First-principles data

Crystal, Space group, Case, Theory, Mean-field Curie temperature by the fit to orders in HSE06 [K], Curie-Weiss temperature by the fit to orders in HSE06 [K], Magnon bandwidth by the fit to orders in HSE06 [meV]
Zn9Be2Mn2As2Te10, "P-4m2, tetragonal", transition: Curie, HSE06 fit to orders, 1042, -1987, 116